(101) surface of α-cristobalite SiO$_{2}$ with 4.9 Q³ silanols per nm², reaction O-SiH2I* + OH → O-SiHI* + H2O (hydrogen abstraction by a radical; following O-H* + SiH2I2 → O-SiH2I* + HI; the grafted Si is bonded to one O of the surface), cell area 1.63 nm²; r2SCAN+rVV10 (remark: not checked against measurements; a lower path may exist; depends by tenths of an eV on whether the radical is hydrogen-bonded; depends on whether the radical takes a hydrogen bond; the saddle may be that of another motion); activation energy E$_{a}$ measured from the adsorbed state: 0.22 eV; saddle-point energy relative to the reactant asymptote: -0.19 eV; reverse activation energy relative to the adsorbed products: 1.66 eV; overall barrier for reaction and desorption, taken as the largest uphill energy difference from any earlier to any later state: 0.55 eV
F-terminated Ge(111) with one F per top-layer Ge atom, etch step (*Ge)3GeF + MeOH(g) → (*Ge)3Ge(OCH3) + HF(g) (MeOH replacing F), 1.25 nm² supercell; rev-vdW-DF2//r2SCAN+rVV10 (remark: r2SCAN+rVV10 missed its lab check on barriers); E$_{a}$ from the adsorbed state: 0.36 eV; saddle-point energy relative to the separated reactants: -0.22 eV; reverse activation energy from the adsorbed products: 0.25 eV; effective barrier including desorption, defined as the largest rise from any state to a later state: 0.52 eV